{"compound": "bare Ru(0001)", "system": "reaction Ru(tmm)(CO)3 → Ru(tmm)(CO)3* (between the inhibitors; Ru(tmm)(CO)3 = tricarbonyl(trimethylenemethane)ruthenium) at a full inhibitor layer of (tert-butyl)(dimethylamino)dimethylsilane (bound by SiMe2(tBu)(NMe2) → SiC8H20N* + ½ H2; 1.9 per nm²), 1.57 nm² cell", "method": "rev-vdW-DF2//r2SCAN+rVV10", "remark": "not checked against measurements; the inhibitors move aside, over an unknown barrier; the top may be a constrained point on the way into the layer", "saddle-point energy relative to the isolated reactants [eV]": 1.09, "activation barrier relative to the adsorbed state [eV]": 1.63}
{"compound": "clean Mo(110)", "system": "reaction MoO2Cl2 → MoO2Cl* + Cl* at a full inhibitor layer of butyltrihydroxysilane (bound by Si(nBu)(OH)3 → SiC4H11O3* + ½ H2; 5.2 per nm²), 1.54 nm² surface unit cell, gas-phase pressure of 10 Pa", "method": "transition-state theory on rev-vdW-DF2//r2SCAN+rVV10", "remark": "not checked against measurements; from a constrained structure, not a true saddle; the adsorbed precursor is ionized, so this holds only at about one per cell; the inhibitors move aside, over an unknown barrier; the reference layer relaxed to a lower form; the top may be a constrained point on the way into the layer; with estimated vibrations", "log10 of the first-order rate constant for reaction of the adsorbed species, in s⁻¹, at 400 °C": -7.5}